| crystal | case | functional | remark | ⁶⁹Ga isotropic hyperfine coupling [MHz] | axial hyperfine coupling constant b of ⁶⁹Ga (with A∥ = a + 2b) [MHz] |
|---|---|---|---|---|---|
| α-GaN | N self-interstitial, charge +2, spin 1/2, about C1 symmetry, nucleus: Ga with 4 N at 1.89 to 2.05 Å, 2.77 Å from the atom with the most spin | r2SCAN on HSE06 geometries | the isotropic part lacks core polarization; in a test radical the isotropic part was over 25% off the all-electron value | 96.7 | 22.2 |